Computed values

Compound	Space group	System	Functional	Remark	Result
H interstitial near the amorphous HfO₂/amorphous In₃GaZn₂O₈ interface	-	within amorphous In₃GaZn₂O₈, 6.3 Å off interface 1, attached to 1 O in charge state q = +1, to 2 In in charge state q = -1, electron chemical potential at the VBM of a-In₃GaZn₂O₈, H₂ molecules as reference	hybrid DFT (HSE06)	one site in one model; its depth differs with its charge; not checked against measurements	formation energy (q = -1) 3.55 eV
Rh(111) with adsorbed CCHCHCHCCHCH₂CO	-	-	optB88-vdW//rev-vdW-DF2	the same calculation in rev-vdW-DF2 missed its lab check	formation energy E_f with respect to gaseous CH₄, H₂O and H₂ 7.46 eV
Mo(CH3C(CH2)(CH3)N)((CH3)3CN) adsorbed on Mo(110)	-	-	rev-vdW-DF2	this method missed its lab check; a ligand is bound by another atom than usual	ΔEf [Mo(s), CH₄(g), NH₃(g), H₂(g) reference] 2.89 eV
Mo(PF3)2 adsorbed on Si-terminated hexagonal MoSi2(10-11)	-	-	RPBE//rev-vdW-DF2	the same calculation in rev-vdW-DF2 missed its lab check	ΔEf [Mo(s), HF(g), PH₃(g), H₂(g) reference] -2.88 eV
ZrN	Fm-3m	neutral N vacancy, rich limits set by the pure elements or spontaneous vacancies, ignoring other compounds	optB86b-vdW on r2SCAN geometries	not checked against measurements	Zr-rich formation energy 0.00 eV; N-rich formation energy 2.82 eV
Ru(CO) adsorbed on Ru(0001) precovered with 11.8 O per nm²	-	1.02 nm² cell	r2SCAN+rVV10//rev-vdW-DF2	the same calculation in rev-vdW-DF2 missed its lab check on clean surfaces	ΔEf [Ru(s), CH₄(g), H₂O(g), H₂(g) reference] 3.18 eV; change in adsorption energy relative to the clean surface (positive = weaker binding) 0.75 eV
Co(CO)₃* on CoSi₂(111) (Si-terminated) with 2.7 O per nm² pre-adsorbed	-	1.12 nm² surface supercell	r2SCAN+rVV10//rev-vdW-DF2	the same calculation in rev-vdW-DF2 missed its lab check on clean surfaces; the surface itself rearranges	ΔEf [Co(s), CH₄(g), H₂O(g), H₂(g) reference] 5.07 eV
CHOH(ads) on IrAl(110) with Al/Ir termination	-	-	rev-vdW-DF2	this method missed its lab check	formation energy E_f with respect to gaseous CH₄, H₂O and H₂ 1.05 eV
Ir(111) with adsorbed CH₃C(O)CHCCHCH	-	-	RPBE//rev-vdW-DF2	the same calculation in rev-vdW-DF2 missed its lab check	formation energy E_f with respect to gaseous CH₄, H₂O and H₂ 7.48 eV
single water molecule incorporated molecularly or as two hydroxyl groups in amorphous indium gallium zinc oxide (In:Ga:Zn = 1:2:1)	-	at a site beside a void where it rests at charge 0 as two hydroxyls, with O bonded to In at 2.12 Å, In at 2.13 Å, and O bonded to Ga at 1.92 Å, Ga at 1.99 Å, Fermi level at the conduction band minimum, against water vapour	DFT (r2SCAN)	a learned potential made the glass; not checked against measurements, and a related check on crystals missed; without dispersion; one site in one model; includes a lasting rearrangement of the glass	defect formation energy, q = 0 -1.47 eV
F interstitial in amorphous InGaZnO₄ (cooling rate 270 K/ps)	-	site of a threefold-coordinated fluoride anion at charge -1, F bound to In at 2.17 and 2.17 Å and Zn at 2.27 Å, EF at the bottom of the conduction band, ½F₂ reference	hybrid DFT (HSE06)	a learned potential made the glass; not checked against measurements; one site in one model	defect formation energy, q = -1 -3.15 eV
MeCp adsorbed on Al/Sc-terminated Al3Sc(111)	-	-	optB88-vdW//rev-vdW-DF2	the same calculation in rev-vdW-DF2 missed its lab check	formation energy referenced to gas-phase CH₄ and H₂ 4.81 eV
C on Si's site near the interface of nitrided SiO2 on 4H-SiC(11-20)	-	3.7 Å into the 4H-SiC from interface 2, at a site bonded to 4 C, Fermi level at the VBM of 4H-SiC, against graphite and Si	hybrid DFT (HSE06)	one site in one model; not checked against measurements	formation energy (q = +1) 4.16 eV; formation energy (q = 0) 4.08 eV; formation energy (q = -1) 7.39 eV; formation energy (q = -2) 10.77 eV
CH₃O on the Ni/Si-terminated NiSi(010) surface (b < a < c setting)	-	-	rev-vdW-DF2	this method missed its lab check	formation energy E_f with respect to gaseous CH₄, H₂O and H₂ -0.18 eV
Ti(N(CH3)2)2(NH)Cl adsorbed on N/Ti-terminated TiN(100)	-	-	r2SCAN+rVV10//rev-vdW-DF2	the same calculation in rev-vdW-DF2 missed its lab check	formation energy referenced to solid Ti and gas-phase CH₄, NH₃, HCl and H₂ -2.47 eV
cyclo[CH2CH2CH2CHCHCH] adsorbed on Al-terminated γ-TiAl(110)	-	-	RPBE//rev-vdW-DF2	the same calculation in rev-vdW-DF2 missed its lab check	formation energy referenced to gas-phase CH₄ and H₂ 6.73 eV
CHNH adsorbed on C54-TiSi₂(111) with Si termination	-	-	r2SCAN+rVV10//rev-vdW-DF2	the same calculation in rev-vdW-DF2 missed its lab check	formation energy E_f with respect to gaseous CH₄, NH₃ and H₂ 1.21 eV
Pt(111) with adsorbed HCOO	-	-	RPBE//rev-vdW-DF2	the same calculation in rev-vdW-DF2 missed its lab check	formation energy E_f with respect to gaseous H₂O, CH₄ and H₂ 2.60 eV
cyclo[CCH₂CH₂CHCHCH₂CH₂CH] ring adsorbed on Si-terminated IrSi(011) (b < a < c setting)	-	-	optB88-vdW//rev-vdW-DF2	the same calculation in rev-vdW-DF2 missed its lab check	formation energy referenced to gas-phase CH₄ and H₂ 7.27 eV
Cu(111) with adsorbed CH₂C(O)CHNCH₂O	-	-	rev-vdW-DF2	this method missed its lab check	formation energy w.r.t. CH₄(g) + H₂O(g) + NH₃(g) + H₂(g) 5.93 eV
chlorine interstitial defect in a-In-Ga-O, In/Ga = 2/1	-	at a site where it rests at charge -1 as a chloride ion, with Cl bonded to In at 2.47 Å, Ga at 2.70 Å, In at 2.83 Å, Fermi level at the conduction band minimum, against ½Cl2	HISS	a learned potential made the glass; not checked against measurements; one site in one model; includes a lasting rearrangement of the glass	defect formation energy, q = -1 -1.16 eV
CH₂CH on a ScSi(010) surface terminated by both Sc and Si atoms (indexed with c < a < b)	-	-	optB88-vdW//rev-vdW-DF2	the same calculation in rev-vdW-DF2 missed its lab check	formation energy referenced to gas-phase CH₄ and H₂ 1.82 eV
substitutional Ga on an Al site near the amorphous Al₂O₃/amorphous InGaZnO₄ interface	-	0.5 Å into the amorphous Al2O3 from interface 1, at a site bonded to 4 O, Fermi level at the VBM of amorphous InGaZnO4, against α-Ga and fcc Al	HISS	one site in one model; a hybrid's energy for a metal is a doubtful reference; not checked against measurements	formation energy (q = 0) 3.25 eV
molecular N₂ interstitial defect in amorphous InZnO (In/Zn = 1/3)	-	at a void-edge site hosting molecular N₂ at q = 0, neither N coordinated to a metal, EF = EC, N₂ gas reference	DD-PBE0	a learned potential made the glass; not checked against measurements; without dispersion; one site in one model	defect formation energy, q = 0 1.70 eV
NiCp adsorbed on Al/Ni-terminated NiAl(110) precovered with 0.6 Ni(Cp) per nm²	-	1.64 nm² cell	rev-vdW-DF2	this method missed its lab check on clean surfaces	formation energy, ΔE_form, using solid Ni, CH₄ gas and H₂ gas as references 5.01 eV
chlorine interstitial defect in a-Ga-Zn-O, Ga/Zn = 1/2	-	position occupied in the -1 charge state by chloride, with bond distances of 2.44 Å (Ga–Cl) and 2.77 Å (Zn–Cl), εF at the CBM, Cl chemical potential taken from ½Cl₂	hybrid DFT (HSE06)	a learned potential made the glass; not checked against measurements; one site in one model	defect formation energy, q = -1 -1.35 eV
Si vacancy near the interface of HfO2/SiO2 on Si0.75Ge0.25(001) strained to Si	-	1.7 Å into the Si0.75Ge0.25 from interface 1, the upper (001) face of Si0.75Ge0.25 against SiO2, at a site bonded to 1 Ge + 3 Si, Fermi level at the VBM of Si0.75Ge0.25, against Si	DFT (r2SCAN)	one site in one model; a nearby site is lower; a lower state of another sort isn't counted; includes a wider rearrangement of the stack; not converged with the cell's size; an unsure charge correction; not checked against measurements	formation energy (q = -4) 2.62 eV
SiCl₂F adsorbed on Si-terminated t-WSi₂(112)	-	-	rev-vdW-DF2	this method missed its lab check; some starts fell apart, so it may be short-lived	formation energy w.r.t. HF(g) + SiH₄(g) + HCl(g) + H₂(g) -3.89 eV
Ni(111) with adsorbed CCO	-	-	RPBE//rev-vdW-DF2	the same calculation in rev-vdW-DF2 missed its lab check	formation energy E_f with respect to gaseous CH₄, H₂O and H₂ 3.63 eV
CH₃C(CH)CH₃(ads) on CoAl(110) with Al/Co termination	-	-	rev-vdW-DF2	this method missed its lab check	formation energy referenced to gas-phase CH₄ and H₂ 2.63 eV
Mo(NH₃)F₆/β-Mo₂N(001) (mixed Mo/N termination)	-	-	optB88-vdW//rev-vdW-DF2	the same calculation in rev-vdW-DF2 missed its lab check	ΔEf [Mo(s), HF(g), NH₃(g), H₂(g) reference] -7.25 eV
CH2N(CH)CHC adsorbed on Ni-terminated δ-Ni2Si(100) (axes b < a < c)	-	-	RPBE//rev-vdW-DF2	the same calculation in rev-vdW-DF2 missed its lab check	formation energy E_f with respect to gaseous CH₄, NH₃ and H₂ 8.10 eV